Calculated properties

Compound & Space group & Functional & Remark & Result & measured \\
\hline
tetragonal Ta5Si3(101)/layered LiNbO2(0001) junction & - & r²SCAN+rVV10 & this method failed a lab check: work of separation & W_sep 1.40 J m⁻² & - \\
In0.25Ga0.75P/GaAs0.125P0.875 interface, pseudomorphic on GaAs(001) & - & HSE06+SOC & - & conduction band discontinuity ΔEc (positive if higher in the second layer) -0.164 eV; valence band discontinuity ΔEv (positive if higher in the first layer) -0.140 eV; calculated energy gap of the first layer 1.92 eV; calculated energy gap of the second layer 1.61 eV & - \\
Fm-3m Ac(100) on P-4m2 Ga2AsP(001) [zincblende (100)], fit 3 & - & r²SCAN+rVV10 & this method failed a lab check: work of separation & W_sep 2.16 J m⁻² & - \\
single-layer α-In2Se3 (octahedral In down) contacted by Td-MoTe2 & - & r²SCAN+rVV10 & - & Wad (unrelaxed) 0.276 J m⁻²; interface distance d 3.28 Å; WF of the contact 4.72 eV; change in vacuum level upon adsorption of the 2D material -0.797 eV & - \\
C49 ZrSi2(001)/monoclinic Pt3Si(11-1) junction & - & r²SCAN+rVV10 & - & W_sep 3.50 J m⁻²; d_min (film–substrate) 2.30 Å; contact potential difference Φ(film) − Φ(substrate) -1.00 eV & - \\
bilayer of MnBi2Se4 & - & r²SCAN+rVV10 & this method failed a lab check: work of separation & work of separation W_sep 0.294 J m⁻² & - \\
trigonal InSiTe3(0001)/tetragonal Ba4Sb2O(001) interface & - & r²SCAN+rVV10 with HSE06 band edges & - & valence band discontinuity ΔEv (positive if higher in the film) -0.882 eV; conduction band discontinuity ΔEc (positive if higher in the film) -0.965 eV & - \\
Pna21 ZnSiN2(100) on C2/m HgCdO2(100) & - & r²SCAN+rVV10 & - & W_sep 1.58 J m⁻²; d_min (film–substrate) 1.68 Å; interface dipole Δ 0.897 eV & - \\
NiAl(110) on ZrO2(101) (tetragonal zirconia structure) & - & r²SCAN+rVV10 & this method failed a lab check: a work of adhesion's change between two substrates & W_sep 1.02 J m⁻²; work of adhesion (capped at twice the metal surface energy) 1.02 J m⁻²; contact angle θ 119 deg & - \\
P63/mmc Pt2B(0001) on Fm-3m MgO(100), fit 2 & - & r²SCAN+rVV10 & this method failed a lab check: work of separation & W_sep 0.878 J m⁻² & - \\
orthorhombic TlAgTe(100)/tetragonal CdAs2(100) interface & - & r²SCAN+rVV10 with HSE06 band edges & - & valence band discontinuity ΔEv (positive if higher in the film) -0.0218 eV; conduction band discontinuity ΔEc (positive if higher in the film) -0.0518 eV & - \\
tetragonal SrMoO4(001)/cubic LaAlO3(100) junction & - & r²SCAN+rVV10 & - & W_sep 1.48 J m⁻²; d_min (film–substrate) 1.85 Å; interface dipole Δ -0.723 eV & - \\
bixbyite Ho2O3(110)/cubic Si(110) junction & - & r²SCAN+rVV10 & - & W_sep 2.07 J m⁻²; d_min (film–substrate) 1.71 Å; interface dipole Δ -3.34 eV & - \\
cubic Yb(110)/orthorhombic PtSi(101) junction, lattice match 2 & - & r²SCAN+rVV10 & - & W_sep 3.08 J m⁻²; d_min (film–substrate) 2.82 Å; contact potential difference Φ(film) − Φ(substrate) -2.24 eV & - \\
face-centered cubic Ac(100)/fcc Cu(100) junction & - & r²SCAN+rVV10 & - & W_sep 2.21 J m⁻²; d_min (film–substrate) 2.83 Å; contact potential difference Φ(film) − Φ(substrate) -1.94 eV & - \\
Au(001) on HfO2(210) (polar orthorhombic hafnia structure) & - & r²SCAN+rVV10 & this method failed a lab check: a work of adhesion's change between two substrates & W_sep 0.960 J m⁻²; work of adhesion (capped at twice the metal surface energy) 0.962 J m⁻²; contact angle θ 108 deg & - \\
cubic BAs(110)/GaSe(0001) (P63/mmc) interface & - & r²SCAN+rVV10 with HSE06 band edges & - & valence band discontinuity ΔEv (positive if higher in the film) 0.229 eV; conduction band discontinuity ΔEc (positive if higher in the film) 0.190 eV & - \\
hexagonal La(0001)/cubic HfC(100) junction & - & r²SCAN+rVV10 & - & W_sep 2.22 J m⁻²; d_min (film–substrate) 2.58 Å; contact potential difference Φ(film) − Φ(substrate) -0.876 eV & - \\
hexagonal Zr(0001)/cubic BaO(100) contact & - & r²SCAN+rVV10 with HSE06 band edges & this method failed a lab check: a barrier's change between two metals on one substrate & barrier height ΦBn 0.0708 eV; barrier height ΦBp 3.16 eV & - \\
3C-Ag(111)/monoclinic Zn2V2O7(110) junction & - & r²SCAN+rVV10 & - & d_min (film–substrate) 2.38 Å; interface dipole Δ -0.641 eV & - \\
single-layer HfSe2 contacted by Zn(0001) & - & r²SCAN+rVV10 & - & Wad (unrelaxed) 0.527 J m⁻²; interface distance d 3.03 Å; WF of the contact 4.23 eV; change in vacuum level upon adsorption of the 2D material 0.657 eV & - \\
hexagonal MoSe2(0001)/rhombohedral Ga2O3(0001) interface & - & r²SCAN+rVV10 with HSE06 band edges & - & valence band discontinuity ΔEv (positive if higher in the film) 1.84 eV; conduction band discontinuity ΔEc (positive if higher in the film) -1.39 eV & - \\
Ni(111) on a HfO2(−111) (baddeleyite type) substrate & - & r²SCAN+rVV10 with HSE06 band edges & - & barrier height ΦBn 2.27 eV & Ni on HfO2: Schottky barrier for electrons = 3.4 eV (ALD film on (100) Si, internal photoemission) \\
Au(001) on C-ended W2C(110) (ζ-Fe2N structure) & - & r²SCAN+rVV10 & - & W_sep 2.24 J m⁻²; work of adhesion (capped at twice the metal surface energy) 2.24 J m⁻²; contact angle θ 52.4 deg; interface spacing 2.02 Å & - \\
CsCl-type PrMg(100)/rhombohedral La4Ti3O12(0001) junction, lattice match 4 & - & r²SCAN+rVV10 & this method failed a lab check: work of separation & W_sep 1.66 J m⁻² & - \\
Tc3Au on amorphous HfSiO4 & - & r²SCAN with HSE06 band edges & a learned potential made the glass; doubtful & barrier height ΦBp 4.18 eV & - \\
In0.8125Ga0.1875As/In0.25Al0.1875Ga0.5625Sb interface, pseudomorphic on In0.8125Ga0.1875As(001) & - & HSE06+SOC & - & conduction band discontinuity ΔEc (positive if higher in the second layer) 1.07 eV; valence band discontinuity ΔEv (positive if higher in the first layer) -0.721 eV; calculated energy gap of the first layer 0.396 eV; calculated energy gap of the second layer 0.740 eV & - \\
rhombohedral Bi(01-12)/cubic ScSb(100) junction & - & r²SCAN+rVV10 & - & W_sep 0.627 J m⁻²; d_min (film–substrate) 3.25 Å; contact potential difference Φ(film) − Φ(substrate) -0.191 eV & - \\
P6/mmm LaZn5(11-21) on Pm-3m Ni3Si(100) & - & r²SCAN+rVV10 & - & W_sep 3.86 J m⁻²; d_min (film–substrate) 2.32 Å; contact potential difference Φ(film) − Φ(substrate) -1.08 eV & - \\
CsCl-type TbMg(111)/tetragonal La2Pd2O5(110) junction & - & r²SCAN+rVV10 & - & d_min (film–substrate) 1.99 Å & - \\
GaSb/Hg0.4375Mg0.5625Se interface, pseudomorphic on GaSb(110) & - & HSE06+SOC & this method failed a lab check: barrier for electrons & conduction band discontinuity ΔEc (positive if higher in the second layer) -0.632 eV & - \\
LuNiAl & P-62m & r2SCAN & - & density ρ 8.49 g cm⁻³; energy relative to the most stable decomposition products 11 meV/atom; cohesive energy Ec 4.82 eV atom⁻¹; total DOS at the Fermi energy 0.66 per eV per atom & - \\